{"compound": "HfNi₂Si₂", "space_group": "I4/mmm, tetragonal", "system": "Li-for-Si substitution (LiSi), doped with 10% lithium", "method": "r²SCAN", "density of electronic states g(E) within roughly 0.4 eV on either side of the Fermi level [states/eV per atom]": 0.572}